[Au(C$_3$H$_4$N$_2$)(OH)(H$_2$O)$_2$]²⁺(aq), square planar, singlet, ligand bound by 1 ring N, protonated at ring N; ligand, in any protonation state: imidazole by ωB97M-V/SMD//B3LYP-D4 with no outer waters → Au–N(ring) Wiberg bond index 0.51, Wiberg index for the gold–hydroxide bond 0.62, min. Au–O(aqua) Wiberg bond order (WBO) 0.27, highest WBI among the Au–H2O bonds 0.29